With optB88-vdW//rev-vdW-DF2, we obtain for the reaction Al(EtCp)(CH3)2* → Al(CH3)2* + (EtCp)* on Al/Co-terminated CoAl(110) (remark: this method puts whole depositions too far uphill) an energy of reaction with all species adsorbed separately of -0.12 eV. With ωB97X-D3(BJ), we obtain for the gas-phase silylation Co(tmeda)Cl2 + SiH4 → Co(tmeda)(SiH3)Cl + HCl (tmeda: tetramethylethylenediamine) a reaction entropy ΔSr (298 K, 1 bar) of 13.8 J/(mol K) and a ΔZPE of reaction of -5.0 kJ/mol. Calculations on C on O's site in a stack of amorphous Al2O3 between W(110) electrodes with 6.2 more O per nm² (1.2 Å from the electrode's outer plane at interface 1, at a site bonded to 1 Al + 3 W, 8.8×10¹³ per cm²) with DFT-PBEsol (remark: one site in one model; not checked against measurements) yield an energy of formation with respect to graphite and isolated O2 molecules, with the Fermi level set by the electrode of 4.19 eV. Calculations on an isolated pair of neutral K and W atoms (lowest electronic state found, relative to the separate atoms) with scalar-relativistic ωB97M-V (remark: not checked against measurements; lacks spin-orbit coupling, which matters here) yield an interatomic potential at 2.8 Å of -1.141 eV.